DFT results

formula	space group	method	remark	mixing energy relative to GeSb2Te4 and GeBi2Te4 in the R3m structure [meV/atom]
Ge2BiSb3Te8	No. 8	r2SCAN+rVV10	doubtful: it includes the strain energy of another functional's geometry	1.463
GeBiSbTe4	No. 8	SCAN+rVV10	doubtful: it includes the strain energy of another functional's geometry	1.228